DFT results

At the r2SCAN+rVV10 level, Rb substituting for Ba in BaMgLaRuO6 [I-4] (1 in 4) (remark: not the ground state) shows a substitution energy E_sub of 4.59 eV. At the EAM (force field) level, Au3Ag3Al2 [P-62m] shows a lowest ω_opt(Γ) (< 0 if imaginary) of 29.96 1/cm. According to r2SCAN+SOC, F substituting for B (6-fold site) in Ru2B3 [P63/mmc] (1 in 24) (remark: doubtful: it includes the strain energy of another functional's geometry) has a substitution energy E_sub of 1.83 eV. At the HSE12 level, MgCu2SiSSe3 [Cm, monoclinic] shows a calculated direct band gap of 2.615 eV. According to DFT-LDA, a (100)-oriented surface of CuInTe2 (copper indium telluride) [Pmn21, orthorhombic] (11.0 Å thin film) has a VBM depth below vacuum of 4.79 eV. According to r2SCAN+rVV10, Sc2CrF8 [C2/m, monoclinic] has a highest spin moment of any atom of 3.259 μ_B. According to N12, a free-standing 2D crystal of ZrTi2Sn2S10 has a VBM depth below vacuum of 6.36 eV. At the PET-OMAD-S (machine-learned potential) level, MoPd2(0001) [R-3m, rhombohedral] (13.5 Å thin film) shows a surface energy per unit area of 1.12 J/m^2. At the r2SCAN+rVV10 level, Zn substituting for Pd (site 2 of 3) in Hf4RhPd3 [Pm] (1 in 12) (remark: doubtful: it includes the strain energy of another functional's geometry) shows a substitution energy E_sub of 1.15 eV. According to r2SCAN+D3(BJ), BaCaPdAg [C2, monoclinic] has a DOS near E_F (about ±0.4 eV) of 0.465 states/eV per atom. At the GGA-PBEsol level, Sc4CS3(100) [I4/mmm, tetragonal] (10.1 Å thin film) shows an E_vac − E_F of 3.03 eV. According to DFT-LDA, YBiO3(0001) [R-3, rhombohedral] (19.7 Å thin film) has an E_vac − E_CBM of 3.86 eV. At the HSE level, Hf2PSe(11-20) [R3m, rhombohedral] (7.2 Å thin film) shows an E_vac − E_F of 3.80 eV. According to PET-OMat-S (machine-learned potential), ZrCo2Ni4 [I4/mmm, tetragonal] has a formation enthalpy of -0.21 eV/atom. According to DFT-LDA, Co2AuCu3Sn6(11-20) [P312, trigonal] (10.6 Å thin film) (remark: doubtful: it includes the strain energy of another functional's geometry) has a surface energy per unit area of 1.17 J/m^2. At the HSE level, α-molybdenum diboride shows a DOS near E_F (about ±0.4 eV) of 0.381 states/eV per atom.